PBE+D3(BJ) predicts that Cd2Cl6Zn (C2/m) ((010) plane strained biaxially by +0.8%) has a lattice parameter a of 11.99 Å, a b lattice parameter of 3.730 Å, a lattice constant c of 10.53 Å, a theoretical density of 3.850 g/cm³, a mean nearest-neighbour distance of 2.556 Å and a d_min(Cd–first shell) of 2.637 Å. PBE+D3(BJ) gives trigonal Te (P3121) a lattice parameter a of 4.310 Å, a lattice constant c of 5.975 Å, a theoretical density of 6.614 g/cm³, a mean nearest-neighbour distance of 2.917 Å and a shortest interatomic distance involving Te of 2.917 Å. In the lab, it shows a = 4.46, c = 5.93 Å (A8) and a density of 6.25 g/cm³ (hexagonal chains, 298 K). PBE predicts that AlGaLi2O4 (C2/m) ((001) plane strained biaxially by +1%) has a lattice parameter a of 9.894 Å, a b lattice parameter of 2.914 Å, a lattice constant c of 4.994 Å, a theoretical density of 4.094 g/cm³, a mean nearest-neighbour distance of 1.990 Å and a d_min(Al–first shell) of 1.935 Å. PBE gives Sn (Fm-3m) a lattice parameter a of 4.830 Å, a theoretical density of 6.998 g/cm³ and a mean nearest-neighbour distance of 3.415 Å. Experimentally, Sn (A5, I41/amd) has a density of 7.3 g/cm³ (298 K). r2SCAN predicts that Al2P7Sc5 (C2/m) ((010) plane strained biaxially by +1%) has a lattice parameter a of 11.91 Å, a b lattice parameter of 5.251 Å, a lattice constant c of 8.340 Å, a theoretical density of 3.182 g/cm³, a mean nearest-neighbour distance of 2.577 Å and a d_min(P–first shell) of 2.504 Å. PBE gives BaO3Ta (Pm-3m) a lattice parameter a of 4.123 Å, a theoretical density of 8.675 g/cm³ and a mean nearest-neighbour distance of 2.233 Å. PBE gives CoCu4Si3 (P-31m) a lattice parameter a of 6.888 Å and a lattice constant c of 4.860 Å. PBE gives AlB2P3 (P3m1) (+1% uniaxial deformation along [0001]) a lattice parameter a of 3.409 Å, a lattice constant c of 8.731 Å, a theoretical density of 2.675 g/cm³, a mean nearest-neighbour distance of 2.043 Å, a d_min(Al–first shell) of 2.247 Å and a distance from Al to its farthest first-shell neighbor of 2.411 Å.